low-density a-InGaZnO4 model with ρ = 5.24 g·cm⁻³, Ga atom (bonded to 4 O; 3.91 Å from the defect) at interstitial H (charge -1; as H on metal; nearest metals Zn at 1.6 Å, Zn at 1.8 Å, Zn at 3.3 Å, Ga at 3.4 Å and Ga at 3.7 Å) / LAK on r2SCAN geometries (remark: such values missed their lab check; a learned potential made the glass; usually not the lowest form at this charge) / ⁷¹Ga quadrupolar coupling constant C_Q 20.2 MHz